Computed values

formula; system; method; remark; result
elementary step cyclo[C(CHCH2)CHCH(O)CHCHCH]* → cyclo[C(CCH2)CHCH(O)CHCHCH]* + H* on the Mo(111) surface; -; optB88-vdW//rev-vdW-DF2; not checked against measurements; energy of reaction with all species adsorbed separately 0.08 eV
clean Ru(0001); "reaction [C5H5N]* + Ru(tmm)(CO)3 → [C5H5N]Ru(tmm)(CO)2* + CO (Ru(tmm)(CO)3 = tricarbonyl(trimethylenemethane)ruthenium) at a full inhibitor layer of pyridine (bound by pyridine → pyridine*; 2.5 per nm²), supercell area of 1.57 nm²"; r²SCAN+rVV10; not checked against measurements; "energy of the adsorbed products relative to the separated reactants 0.47 eV; ΔE_r for non-interacting reactants going to non-interacting products 0.63 eV"